According to a hydrogen-like model (on r2SCAN+rVV10's band mass), the hydrogen interstitial in Ga₂BaSb₂ [No. 62] (remark: a hydrogen-like estimate) has a depth ΔE of the deepest defect level from the closer of Ec and Ev of 0.01 eV and a position of the defect's donor level below E_CBM of 0.01 eV. According to r2SCAN, against HSE06's band edges, interstitial Fe in BaZn2O3 [Immm] has a depth ΔE of the deepest defect level from the closer of Ec and Ev of 1.35 eV. At the r2SCAN+rVV10, against HSE06's band edges level, the hydrogen interstitial in C₂F₆ [No. 12] shows a depth ΔE of the deepest defect level from the closer of Ec and Ev of 4.93 eV, a position of the defect's donor level below E_CBM of 7.45 eV, an acceptor level above the VBM of 6.23 eV and a formation energy of H_i⁺ at the VBM of -1.28 eV. According to a hydrogen-like model (on r2SCAN's band mass), substitutional sodium on the cadmium site in Cd₂HgO₃ [No. 166] (remark: a hydrogen-like estimate) has a depth ΔE of the deepest defect level from the closer of Ec and Ev of 0.15 eV and a dopant acceptor level above the VBM of 0.15 eV. According to r2SCAN, against HSE06's band edges, substitutional boron on the silicon site in moissanite-6H (SiC) has a depth ΔE of the deepest defect level from the closer of Ec and Ev of 0.42 eV and an acceptor level above the VBM of 0.42 eV. According to r2SCAN+rVV10, against HSE06's band edges, the hydrogen interstitial in C₆N₄ [No. 14] has a depth ΔE of the deepest defect level from the closer of Ec and Ev of 0.81 eV, a position of the defect's donor level below E_CBM of 0.81 eV, an acceptor level above the VBM of 2.95 eV and a formation energy of H_i⁺ at the VBM of -1.18 eV. According to r2SCAN, against HSE06's band edges, O vacancy in K2Ta4O11 [R-3c] has a depth ΔE of the deepest defect level from the closer of Ec and Ev of 1.00 eV. According to r2SCAN+rVV10, against HSE06's band edges, the magnesium interstitial in ordered Ga₀.₅Al₀.₅Sb [No. 115] has a depth ΔE of the deepest defect level from the closer of Ec and Ev of 0.24 eV.